Calculated properties

1. TiGe [P6$_{3}$/mmc, #194]: PBEsol E$_{f}$ -0.16 eV per atom
2. HgZn$_{2}$SSe$_{2}$ [I-4m2, #119]: PBEsol E$_{f}$ -0.53 eV per atom